Computed values

crystal & space group & theory & result \\
\hline
Ca23CeW7PoO48 & P-1 & r²SCAN & computed bandgap 0.93 eV \\
Ti2Co2SnTe & I-42d & r²SCAN & computed minimum direct band gap 1.12 eV \\